DFT results

Calculations on a nanosheet of ZrPtSSe3 [Pm] (thickness of 2 layers) with r2SCAN+D3(BJ) (remark: doubtful) yield an ionisation energy of 5.55 eV. Calculations on ordered Mg0.4Cd0.6Te(100) surface [Imm2] (t_film = 9.2 Å) with WC yield an ionisation energy of 5.45 eV. Calculations on SnTaNbO6(010) surface [Cm] (t_film = 7.7 Å) with HSEsol yield an ionisation energy of 6.93 eV. With HLE17, we obtain for NaC(010) surface [Immm] (t_film = 16.2 Å) an ionisation energy of 6.38 eV. With r2SCAN+D4, we obtain for ordered K0.4Li0.6Br(010) surface [C2/m] (t_film = 6.3 Å) an ionisation energy of 6.09 eV. Calculations on a nanosheet of Ag2CdP2S6 [C2/c] (1-layer slab) with DFT-LDA yield an ionisation energy of 6.27 eV. With HSE06 hybrid DFT, we obtain for a (10-11)-cut slab of SiO2 (film thickness ~14 Å) an ionisation energy of 8.10 eV. Calculations on CdSnWO6(100) surface [P42nm] (t_film = 4.8 Å) with GGA-PBEsol yield an ionisation energy of 7.37 eV. With HSE06 hybrid DFT, we obtain for ordered Ga0.4Al0.6N(100) surface [C2/m] (t_film = 9.8 Å) an ionisation energy of 5.25 eV. With r2SCAN meta-GGA, we obtain for RbNaTlBi(11-20) surface [R3m] (t_film = 5.3 Å) an ionisation energy of 2.45 eV. With GGA-PBEsol, we obtain for KZn4P3(11-20) surface [R-3m] (t_film = 6.0 Å) an ionisation energy of 4.30 eV. With r2SCAN+D4, we obtain for Sr3In2P4(001) surface [Pnnm] (t_film = 6.4 Å) an ionisation energy of 3.93 eV.